compound	system	functional	remark	result
argutite (germania)	Caᵢ diffusion, path: the lowest for long-range travel along one line, charge +2	r2SCAN	a rival form or path lies close; not checked against measurements	lowest principal component of the activation elastic dipole tensor, transition state minus the orientation average of the ground state (positive if the crystal expands) -20.7 eV; intermediate principal component of the activation elastic dipole, saddle point minus orientation-averaged ground state (positive if it expands the crystal) 2.2 eV; highest principal value of the activation elastic dipole tensor (saddle point minus orientation-averaged ground state, positive for expansion) 13.1 eV
Ge-Ge bond oxidation of Ge(GeH₃)₃-GeH₃ (germanium cluster model) by H₂O₂ with F⁻ in aqueous solution	3 extra waters included explicitly, relative to the preassociated etchant at 1 M, single-step oxidation path	ωB97M-V/SMD//B3LYP-D4	this method missed its lab check; ωB97M-V's barriers for Ge and SiGe are far above those from measured etch rates	Gibbs free energy barrier at 25 °C (largest rise from the reactants or any preceding minimum) 160.8 kJ mol⁻¹; decadic logarithm of the Eyring–Polanyi rate per bond in s⁻¹ at 25 °C with the pre-formed etchant complex at 1 mol dm⁻³ -15.4
CH2CCHNH2 adsorbed on Al/Cu-terminated θ-CuAl2(101)	-	optB88-vdW//rev-vdW-DF2	the same calculation in rev-vdW-DF2 missed its lab check	adsorption energy, with more negative values meaning stronger binding -2.18 eV; reaction energy to form it from the gases CH₄, NH₃ and H₂ 3.15 eV
gaseous CHF2CH2	name: 2,2-difluoroethyl radical	G0W0@ωB97X-D3(BJ)//ωB97X-D3(BJ)	not checked against measurements	binding energy of occupied level 1 counted down from the HOMO, degenerate levels counted once 10.3 eV; binding energy of occupied level 2 counted down from the HOMO, degenerate levels counted once 13.3 eV; binding energy of occupied level 3 counted down from the HOMO, degenerate levels counted once 14.8 eV; binding energy of occupied level 4 counted down from the HOMO, degenerate levels counted once 15.0 eV; binding energy of occupied level 5 counted down from the HOMO, degenerate levels counted once 15.5 eV; binding energy of occupied level 6 counted down from the HOMO, degenerate levels counted once 16.0 eV